{"compound": "gadolinium orthoarsenate", "space_group": "I4_1/amd", "system": "shear strain of +3.38% between the [110] and [001] directions", "method": "PBE0", "largest on-site spin moment [μB]": 6.945, "E_strain [meV atom⁻¹]": 2.830, "shearing stress (τ) [GPa]": 1.972}
{"compound": "InP", "space_group": "P63/mmc", "method": "SCAN", "calculated band gap [eV]": 0.0, "experiment": "InP (sphalerite, F-43m): band gap = 1.35 eV (at Γ)"}
{"compound": "Ag3BaIn", "space_group": "I4mm", "method": "PET-MAD-S 1.6 (machine-learned potential)", "remark": "without LO-TO splitting", "ω_max(Γ) [cm-1]": 148}
{"compound": "In6GaAs7", "space_group": "R3m", "method": "PET-MAD-S 1.6 (machine-learned potential)", "remark": "without LO-TO splitting", "ω_max(Γ) [cm-1]": 253}
{"compound": "ordered MgS0.8Te0.2", "space_group": "R3m", "method": "DFT-r2SCAN", "average electron effective mass [m_0]": 0.27}
{"compound": "Ge4SSe2Te", "space_group": "Cmmm", "method": "DFT-PBEsol", "K_0 [GPa]": 64}
{"compound": "CaH4NaRb", "space_group": "I4mm", "method": "rev-vdW-DF2", "calculated minimum direct energy gap [eV]": 3.069}
{"compound": "CdMgSTe", "space_group": "P3m1", "system": "+1% strain along the [0001] axis, no transverse cell relaxation", "method": "PBEsol+D3(BJ)", "E_strain [meV atom⁻¹]": 0.667, "uniaxial tensile stress (negative in compression) [GPa]": 0.760}